Experiment gives undoped BiCuSeO (ZrCuSiAs type, P4/nmm) a band gap of 0.8 eV. Within HSE03, a neutral missing O atom in tetragonal BiCuSeO (P4/nmm) (cell size N_atoms = 32) is found to have a calculated largest spacing between adjacent energy levels near the Fermi level of 1.018 eV and a calculated E_LUMO − E_HOMO of 1.018 eV.

In the lab, WO3 (P21/c) shows a band gap of 2.76 eV. α-WO3 (P4/ncc) was studied in B3LYP, where its calculated largest spacing between adjacent energy levels near the Fermi level equals 2.586 eV and its calculated E_LUMO − E_HOMO equals 2.586 eV.

monoclinic ordered Ge0.4Si0.6 (Cm) was studied in LDA (remark: doubtful: the k-points may have missed a band edge, or a crossing of bands), where its calculated largest spacing between adjacent energy levels near the Fermi level equals 0.552 eV and its calculated E_LUMO − E_HOMO equals 0.552 eV.

orthorhombic ordered Sn0.5Si0.5O2 (C2221) was studied in LDA, where its calculated largest spacing between adjacent energy levels near the Fermi level equals 2.899 eV and its calculated E_LUMO − E_HOMO equals 2.899 eV.

Experimentally, Te (P3121) has a band gap of 0.32 eV (298 K). Within PBE, Te (P3121) is found to have a calculated largest spacing between adjacent energy levels near the Fermi level of 0.276 eV and a calculated E_LUMO − E_HOMO of 0.276 eV.

KLaO2 (R-3m) was studied in BLYP, where its calculated largest spacing between adjacent energy levels near the Fermi level equals 3.903 eV and its calculated E_LUMO − E_HOMO equals 3.903 eV.

As measured, undoped PbTe (Fm-3m) has a band gap of 0.31 eV (direct). Within PBE, Ga on the Pb site in B1 PbTe (1 of 16 replaced) is found to have a calculated largest spacing between adjacent energy levels near the Fermi level of 0.322 eV and a calculated E_LUMO − E_HOMO of 0.000 eV.

A neutral H interstitial defect in cubic ordered Ba0.25Sr0.75F2 (Pm-3m) (cell size N_atoms = 24) was studied in r2SCAN, where its calculated largest spacing between adjacent energy levels near the Fermi level equals 3.866 eV and its calculated E_LUMO − E_HOMO equals 3.866 eV.

Measurements on HfO2 (P21/c) find a band gap of 5.7 eV (monoclinic). baddeleyite-type HfO2 was studied in mBJ, where its calculated largest spacing between adjacent energy levels near the Fermi level equals 5.708 eV and its calculated E_LUMO − E_HOMO equals 5.708 eV.

orthorhombic ordered Ga0.75Al0.25P (Amm2) was studied in PBE, where its calculated largest spacing between adjacent energy levels near the Fermi level equals 1.554 eV and its calculated E_LUMO − E_HOMO equals 1.554 eV.

Ti substituting for Zr (site 2 of 2) in HfZr3O8 (Amm2) (1 in 6) was studied in mBJ, where its calculated largest spacing between adjacent energy levels near the Fermi level equals 4.462 eV and its calculated E_LUMO − E_HOMO equals 4.462 eV.

Experimentally, Zn3InGaO6 (amorphous) has an optical gap of 2.95 eV (298 K, nominal target composition, film Zn content differs, Tauc plot). Within PBEsol, Cd on the In site in rhombohedral Zn3InGaO6 (R3m) (1 of 4 replaced) is found to have a calculated largest spacing between adjacent energy levels near the Fermi level of 1.022 eV and a calculated E_LUMO − E_HOMO of 0.000 eV.